DFT results

magnesium cadmium telluride Mg3CdTe4 (P-43m, no. 215), Mo_Mg, alloy with an ordered atomic arrangement; r2SCAN+rVV10 with HSE06 band edges; 0–0 transition energy for hole capture starting from charge state 0 1.99 eV; structural relaxation energy after a defect of charge 0 captures a hole 0.19 eV; mean phonon energy ħω for hole capture at q = 0 24 meV; Huang–Rhys factor (lower bound) for hole capture in the 0 charge state 8.2; classical hole capture barrier from the configuration coordinate diagram (initial charge 0) 4.15 eV; FWHM at 300 K of the luminescence from hole capture by a centre of charge 0 0.24 eV
indium aluminum arsenide InAl3As4 (P-43m, no. 215), Ru_In, alloy with an ordered atomic arrangement; HSE06 hybrid DFT; ZPL of the conduction-band-to-defect transition (initial charge state +1) 1.35 eV; structural relaxation energy after a defect of charge +1 captures an electron 0.21 eV; average phonon energy for electron capture in charge state +1 27 meV; Huang–Rhys factor S (lower bound, electron capture, q = +1) 7.6; classical electron capture barrier for charge state +1 1.58 eV; E_em (radiative e⁻ capture, initial charge +1) 1.14 eV